DFT results

| Compound | Case | Theory | Remark | Result |
|---|---|---|---|---|
| bare CoSi2(111), ending in a Si-Co-Si trilayer | surface Co atom (bonded to 2 H and 7 Si; 0.3 Å below the adsorbate-free surface's top heavy atom) beside reacted H2 (split into 2 × H (on Co and Si)), coverage 0.91 per nm² | r2SCAN ΔSCF on r2SCAN+rVV10 geometries | its lab check passed, but had no case like this; its calibration, in a metal, may not carry over; other products may be lower | core-level Co 2p3/2 binding energy (from the Fermi level, calibrated to one measured line) 778.64 eV |
| bare Co(0001) surface | - | r2SCAN ΔSCF on r2SCAN+rVV10 geometries | its calibration, in a metal, may not carry over | core-level Co 2p3/2 binding energy (interior line, in the bulk, from the Fermi level, calibrated to one measured line) 778.42 eV |
| Mo(110) with one threefold-site O atom per two top-layer Mo atoms (2×1 periodicity) | Co atom (bonded to 7 C) of intact adsorbed CoCp(CO)2, surface coverage 0.89 nm⁻² | PBEsol ΔSCF on r2SCAN+rVV10 geometries | its lab check passed, but had no case like this; its calibration, in a metal, may not carry over; less sure for a transition metal in a compound | core-level Co 2p3/2 binding energy (from the Fermi level, calibrated to one measured line) 779.24 eV |
| bare RuAl(110) | Co atom (bonded to 6 C, and to 2 Al and 2 Ru of the surface) of intact adsorbed CoCp2, coverage 1.00 per nm² | r2SCAN ΔSCF on r2SCAN+rVV10 geometries | its lab check passed, but had no case like this; partly dissociated, with a bond stretched by over 18%; its calibration, in a metal, may not carry over; at best metastable, as a reacted form is lower; less sure for a transition metal in a compound | core-level Co 2p3/2 binding energy (from the Fermi level, calibrated to one measured line) 778.60 eV |
| bare W(110) surface | Co atom (in C6H5CoO; bonded to 6 C, and to 3 W of the surface) of the adsorbed product of the step CoCp(CO)2 → Co(C5H5)(CO)* + CO*, surface coverage 0.88 nm⁻² | RPBE ΔSCF on r2SCAN+rVV10 geometries | its lab check passed, but had no case like this; its calibration, in a metal, may not carry over; the product may have lower forms; less sure for a transition metal in a compound | core-level Co 2p3/2 binding energy (from the Fermi level, calibrated to one measured line) 779.02 eV |
| bare Ir(111) surface | Co atom (bonded to 7 C, and to 2 Ir of the surface) of intact adsorbed CoCp(CO)2, surface coverage 0.98 nm⁻² | RPBE ΔSCF on r2SCAN+rVV10 geometries | its lab check passed, but had no case like this; partly dissociated, with a bond stretched by over 18%; its calibration, in a metal, may not carry over; at best metastable, as a reacted form is lower; less sure for a transition metal in a compound | core-level Co 2p3/2 binding energy (from the Fermi level, calibrated to one measured line) 778.87 eV |